Calculated properties

[vdW-DF-C09] Al5Co4Mn (P4/mmm), (110) surface, 8.0 Å film: calculated band gap = 0.00 eV
[HISS] NiHfAs2 (P4/nmm), (100) surface, 9.5 Å film: work function = 4.58 eV
[PBEsol] BaLa2Pt (R-3m): density of states within about 0.4 eV of the Fermi level = 1.398 states/eV per atom
[r2SCAN] InSc2YN (P4/mmm), neutral Y-on-Sc antisite, 30-atom cell, from the pure elements: defect formation energy = 0.26 eV
[WC] Bi2CuCs5 (R-3m), neutral missing Bi atom, 32-atom cell (remark: doubtful): net spin moment of the cell = 0.500 μB, largest spin moment on one atom = 0.019 μB
[LDA] AlBa2SbO6 (Fm-3m): calculated widest gap near the Fermi level = 1.435 eV, calculated gap between filled and empty levels = 1.435 eV
[BEEF-vdW] RuMnCaSi2 (I-4m2), (100) surface, 7.9 Å film: work function = 4.20 eV
[r2SCAN+D3(BJ)] Mg2SeI2 (P-3m1): energy of formation = -1.46 eV per atom
[PBEsol+DMFT] AlCo2SiGe2 (P-4m2): largest lasting moment of a d shell in the paramagnet = 0.085 μB, largest instantaneous moment of a d shell = 1.305 μB, mass enhancement of the quasiparticles = 1.183
[r2SCAN+SOC] RuV5Si2 (P-4m2), Ge-on-Si substitution, 1 in 8: density of states within about 0.4 eV of the Fermi level = 0.554 states/eV per atom
[PBEsol] Cu2GeSeTe2 (Imm2): density of states within about 0.2 eV of the Fermi level = 0.239 states/eV per atom
[r2SCAN+D3(BJ)] ZnBeMgTe3 (P3m1), (11-20) surface, 10.6 Å film: ionization potential = 5.64 eV
[MACE-MPA-0 (machine-learned potential)] Ni2TiHfGe4 (P4mm), neutral Ti self-interstitial, 32-atom cell, from the pure elements: defect formation energy = 1.01 eV
[PBEsol+DMFT] Sr2Ti2AsSbOF2 (I4mm), (100) surface, 4.0 Å film: largest lasting moment of a d shell in the paramagnet = 0.591 μB, largest instantaneous moment of a d shell = 1.546 μB
[PBEsol] HgCd2MgSe4 (I-42m), Ga-on-Mg substitution, 12.5% Ga: calculated widest gap near the Fermi level = 0.490 eV, calculated gap between filled and empty levels = 0.000 eV
[rev-vdW-DF2] MoNbSe3Te (Imm2): density of states within about 0.4 eV of the Fermi level = 0.519 states/eV per atom